Computed values

homogeneous gas reaction in which RhCl(CO) oxidatively adds CH3OH to afford RhH(CH3O)Cl(CO) by transition-state theory with Eckart tunneling on PW6B95-D3(BJ)//ωB97X-D3(BJ) (remark: the same calculation in ωB97M-V missed its lab check on rates; needs a change of spin, so may be far slower; may be far slower at low pressure) -> log10 of the rate constant in cm³ molecule⁻¹ s⁻¹ (100 °C, singlet path, high-pressure limit) -19.8, log10 of the rate constant in cm³ molecule⁻¹ s⁻¹ (200 °C, singlet path, high-pressure limit) -18.6, log10 of the rate constant in cm³ molecule⁻¹ s⁻¹ (300 °C, singlet path, high-pressure limit) -17.8, log10 of the rate constant in cm³ molecule⁻¹ s⁻¹ (400 °C, singlet path, high-pressure limit) -17.2
In-Ga-Zn oxide (amorphous, 4:2:3 metal atomic ratio), O atom (bonded to 2 In and 1 Ga; to 3 In and 1 Ga without the defect; 3.71 Å from the defect) at interstitial H (charge +1; as a hydroxyl; nearest metals Zn at 2.4 Å, In at 2.5 Å, Zn at 2.6 Å, In at 2.7 Å and Ga at 3.0 Å) by r2SCAN (remark: not checked against measurements; a learned potential made the glass; without the cell's charged background, about 0.2 eV higher per unit of positive charge; with the core hole its sign may differ) -> initial-state O 1s binding-energy shift (relative to its element's mean in the defect-free film) -0.08 eV, initial-state O 1s binding-energy shift (relative to the same atom without the defect) 0.11 eV
NiSi in Pnma, Na migration by the vacancy mechanism, on Si's site, paired with a vacancy of Si, axes b < a < c by optB86b-vdW on r2SCAN geometries (remark: not checked against measurements) -> solute-vacancy binding energy (positive if they attract) 0.05 eV
gas-phase reaction Ru(CO)4(PMe3) → Ru(CO)3(PMe3) + CO by a collision-limit estimate on CCSD(T)//PBE0-D3(BJ) (remark: not checked against measurements) -> log10 of an upper bound on the high-pressure rate constant in s⁻¹ (200 °C) 3.8, log10 of an upper bound on the high-pressure rate constant in s⁻¹ (300 °C) 6.5, log10 of an upper bound on the high-pressure rate constant in s⁻¹ (400 °C) 8.3
InGaZnO4 in P2/m, #10, Li atom occupying a Zn lattice site, with its cations ordered, net spin 1 μB at charge 0 and 0 μB at charge -1 by HSE06 + one-dimensional multiphonon theory (remark: the carrier changes its orbital on the way; from an extrapolated curve; other routes probably dominate; near or past the s-wave limit, so it only shows fast capture; such values missed their lab check badly, and real capture can be far faster) -> direct multiphonon capture cross-section at 300 K (hole capture at charge -1) 7.3e-16 cm², direct multiphonon capture cross-section at 150 K (hole capture at charge -1) 2.6e-16 cm², direct multiphonon capture cross-section at 450 K (hole capture at charge -1) 1.1e-15 cm², direct multiphonon capture coefficient at 300 K (hole capture at charge -1) 6e-09 cm³/s, activation energy of the capture cross-section near 300 K (hole capture at charge -1) 0.03 eV
SiBCN glass (H atomic fraction 8%, model stoichiometry Si28B24N54C8H10), one N2 molecule, at one cell's bottleneck, in a ring of 5 Si, 2 B and 7 N atoms, centred 1.59 Å from the nearest atom of the undisturbed glass, closest contact N to H 1.93 Å by r2SCAN on r2SCAN+rVV10 geometries (remark: not checked against measurements; the glass is a bond-switching model; for the intact gas, which may also react with the glass) -> barrier to permeation (highest point of the easiest path through the glass, relative to the free gas) 1.57 eV, barrier to diffusion (highest point of the easiest path through the glass, relative to the lowest site) 1.69 eV
a-Si3N4 with 4.3 NH2/nm² and 4.3 NH/nm², tricarbonyl(trimethylenemethane)ruthenium adsorbed on a full inhibitor layer of benzenethiol (bound by PhSH + NH2* → C6H5S* + NH3; 3.4 per nm²), 1.16 nm² cell, gas at 10 Pa by transition-state theory on ωB97M-V//r2SCAN+rVV10 (remark: not checked against measurements; one patch of a glass that a learned potential made; the slab has a lower form; with estimated vibrations) -> log10 of the equilibrium fractional coverage by the intact molecule, ignoring reactions (250 °C) -8.9
amorphous MgAl2O4, reaction Mg-O + H2O → Mg-OH + H-O of one molecule with one Mg-O bond, at one 2.2 Å bond picked as typical, with the attacked Mg bonded to 5 O, and the leaving O to 2 Al and 2 Mg at angles of 90°, 95° and 106° to the bond by r2SCAN on r2SCAN+rVV10 geometries (remark: not checked against measurements; a learned potential made the glass; other bonds change too; the search is unsure in glasses with a metal) -> energy of the molecule beside the bond before it reacts (relative to the free gas and the empty glass) 1.08 eV
second TS in the aqueous In-N bond-breaking reaction between H3PO4 and the InCl2(H2O)-NH2 cluster model of InN, 3 further explicit waters, etchant at 1 mol/L, a path on which the metal first binds the new group; at this point: In-N breaks by ωB97M-V/SMD//B3LYP-D4 -> In-N Wiberg bond order (bond to the leaving group) 0.09, intrinsic atomic orbital charge on the central In 1.32 e, intrinsic atomic orbital charge on the leaving N -0.84 e
dissociative ionization of gaseous IrOCl2 into IrOCl + Cl⁺ + 2 e⁻ by electron impact by ωB97M-V//ωB97X-D3(BJ) (remark: not checked against measurements) -> thermochemical threshold energy at 0 K 15.97 eV
neodymium-doped HfO2 in the polar Pca2_1 phase, Nd on 18.8% of cation sites with compensating V_O on 4.69% of O sites, stress-free, one quasi-random Hf26Nd6O61 cell, single domain, axis 1 the long one and 3 along the polarization as counted from fluorite by r2SCAN (remark: not checked against measurements; the polar phase is strongly distorted) -> piezoelectric constant e33 -0.73 C/m², piezoelectric constant e31 -1.05 C/m², piezoelectric constant e32 -0.65 C/m², piezoelectric constant e15 0.09 C/m², piezoelectric constant e24 0.40 C/m²
adsorbed Si atom on Os/Si-terminated OsSi(110) (CsCl type), ideal cut by r2SCAN (remark: not checked against measurements; this ideal face wouldn't be stable in equilibrium; uses lower magnetic states in which it wasn't relaxed) -> Vineyard attempt frequency (along [001]) 0.70 THz, magnitude of the saddle's imaginary frequency (along [001]) 2.6 THz
aqueous reaction Si(OH)2(NH2)(N(SiH3)2) + H3PO4 → Si(OH)2(NH2)(OP(O)(OH)2) + SiH3(NHSiH3), undissociated molecules at 1 mol/L in pure water, no explicit solvent by ωB97M-V/C-PCM//B3LYP-D4 (remark: checked against only a few measurements) -> Gibbs energy of reaction at 25 °C -38.2 kJ/mol
wurtzite ZnO containing 16.7 at.% magnesium relative to total cations, (0001) film at -3% biaxial strain, one quasi-random Zn40Mg8O48 cell by r2SCAN (remark: not checked against measurements) -> longitudinal sound speed along c at open circuit 7.29 km/s
clean (0001) facet of Co, reaction Ru(EtCp)2 → C14H17Ru* + H* (by C-H scission; Ru(EtCp)2 = bis(ethylcyclopentadienyl)ruthenium) at a full inhibitor layer of (dimethylamino)trimethylsilane (bound by SiMe3(NMe2) → SiC5H14N* + ½ H2; 2.0 per nm²), less one molecule per cell,, 1.47 nm² cell by optB88-vdW//r2SCAN+rVV10 (remark: not checked against measurements) -> reaction energy (from the separated reactants to the adsorbed products) -1.10 eV
H-transfer step from adsorbed CH2CCHC to the Rh(111) surface, CH2CCHC* → CHCCHC* + H* by RPBE//rev-vdW-DF2 -> activation barrier from the adsorbed reactant 0.83 eV
aqueous [CoCl3(H2O)3]⁻ ion, octahedral, quartet by ωB97M-V/SMD//B3LYP-D4 with 12 explicit outer waters -> total intrinsic atomic orbital charge on the outer waters -0.15 e
twin boundary on (11-22) in WC-type TaN by RPBE (remark: not checked against measurements) -> grain boundary energy 2.413 J/m²
short-circuited NiSi2(111)/wz-ZnO(0001)/NiSi2(111) heterostructure with each electrode terminated by its Si plane, 8 cation planes thick, fluorite-type NiSi2 strained to fit the film, abrupt single-domain model by PBEsol with a finer k-mesh on r2SCAN+rVV10 geometries (remark: the same calculation in HSE06 missed its lab check; carriers spilled into the film in r2SCAN+rVV10, so barriers and fields reflect a pinned band edge, not the interface) -> electron barrier (interface that the polarization points away from) -0.65 eV, electron barrier (interface that the polarization points toward) -0.19 eV, hole barrier (interface that the polarization points away from) 1.36 eV, hole barrier (interface that the polarization points toward) 0.89 eV
an isolated pair of neutral Na and In atoms, lowest electronic state found, relative to the separate atoms by scalar-relativistic ωB97M-V (remark: not checked against measurements) -> interaction energy (0.2 Å apart) 9778.5 eV, interaction energy (0.25 Å apart) 6010.8 eV, interaction energy (0.3 Å apart) 3960.9 eV, interaction energy (0.35 Å apart) 2763.7 eV, interaction energy (0.4 Å apart) 1982.9 eV, interaction energy (0.45 Å apart) 1433.1 eV
thermal ALD, film: CoAl, starting surface: CoAl(110), mixed Al/Co termination, pulse sequence: CoCl2, Al(CH3)3, doses: 10 Pa for 2 s then 100 Pa for 10 s, with 5 s purges by a mean-field microkinetic model on rev-vdW-DF2 (worse than guessing on published processes) (remark: this model missed its lab check; growth from the precursor alone may be false; no growth of CoAl, with solid C favoured; that may be false, as this functional puts deposition too far uphill; not yet steady) -> net Al growth per cycle (400 °C) 0.024 atoms/nm², net Co growth per cycle (400 °C) 0.00 atoms/nm²
hydroxylated anatase TiO2(001), OH_t density = 4.7 nm⁻² (t = terminal), reaction O-TiCl3* + H2O → O-TiCl2(OH)* + HCl (co-reactant's ligand exchange; following O-H* + TiCl4 → O-TiCl3* + HCl; the grafted Ti is bonded to one O and one OH of the surface), 1.28 nm² cell by HSE06-D3(BJ)//r2SCAN+rVV10 (remark: not checked against measurements) -> adsorption energy before reaction (negative if bound) -0.93 eV
3C-SiC:Te (F-43m, [Te] = 3.0×10²¹ cm⁻³, 6.25% of C sites), periodic array of neutral dopants, at the undoped r2SCAN lattice, no spin-orbit coupling by HSE06 on r2SCAN geometries (remark: not checked against measurements) -> number of free electrons per dopant 2, computed band gap of the undoped host 2.223 eV
S on the Si sublattice at the Σ3 (111)[1-10] symmetric tilt GB of CaF2-type NiSi2, one solute atom per 0.88 nm² by PBEsol (remark: not checked against measurements) -> Rice-Wang change in the work of separation per solute atom (negative if embrittling) (solute at its most stable site on either fracture surface) 0.10 eV